First-principles data

Formula	System	Method	Remark	Ionization energy without geometry relaxation [eV]	Adiabatic ionisation energy [eV]	EA_v [eV]	Adiabatic electron affinity [eV]	VDE of the anion [eV]
gaseous BCl2(hfac)	name: dichloro(hexafluoroacetylacetonato)borane	ωB97M-V//ωB97X-D3(BJ)	not checked against measurements	10.89	10.08	2.42	3.03	3.51